When an O vacancy with added 2 H near the interface of amorphous SiO2 on amorphous InGaZnO4 (model 2) (1.2 Å into the amorphous InGaZnO4 from interface 1) is calculated with HISS (remark: one site in one model; one charge is only metastable; the passivant doesn't stay bonded at the defect; the defect moves or rebonds away from this site; includes a wider rearrangement of the stack; an unsure charge correction; the same calculation in HSE06 missed its lab check), the transition level above valence band of amorphous InGaZnO4 (+4/+3) is 6.07 eV.